Simulation summary

r2SCAN+rVV10 run on hafnium tritelluride (space group P2_1/m, no. 11) finished: plasma frequency = 3.61 eV, vF,rms = 6.90 ×10⁵ m/s, ρ0 × λ = 30.0 ×10⁻¹⁶ Ω m², lowest plasma frequency ωp = 0.79 eV, Drude plasma energy (maximum over directions) = 5.77 eV, ρλ product along the best axis = 13.7 ×10⁻¹⁶ Ω m²
DFT-r2SCAN run on YScNiPt (space group F-43m, no. 216) finished: plasma frequency = 5.92 eV, vF,rms = 6.27 ×10⁵ m/s, ρ0 × λ = 9.01 ×10⁻¹⁶ Ω m²
DFT-r2SCAN run on Hf3MnFe2 (space group P4/mmm, no. 123) finished: plasma frequency = 3.19 eV, vF,rms = 2.98 ×10⁵ m/s, ρ0 × λ = 16.7 ×10⁻¹⁶ Ω m², lowest plasma frequency ωp = 1.76 eV, Drude plasma energy (maximum over directions) = 3.70 eV, ρλ product along the best axis = 12.6 ×10⁻¹⁶ Ω m²
DFT-r2SCAN run on Ti2Pd2Pt5 (space group C2/m, no. 12) finished: plasma frequency = 3.64 eV, vF,rms = 3.64 ×10⁵ m/s, ρ0 × λ = 15.2 ×10⁻¹⁶ Ω m², lowest plasma frequency ωp = 3.12 eV, Drude plasma energy (maximum over directions) = 3.99 eV, ρλ product along the best axis = 12.7 ×10⁻¹⁶ Ω m²